Computed values

rev-vdW-DF2 gives decomposition of adsorbed CNH2 to adsorbed NH2 and adsorbed atomic carbon on Al-terminated NiAl(100) a C-N distance in the transition state (breaking bond) of 2.01 Å, a magnitude of the transition state's imaginary frequency (rigid slab) of 372 cm-1, a net Bader charge on the adsorbate in the transition state of -2.50 e and a zero-point correction to the forward barrier of -0.08 eV.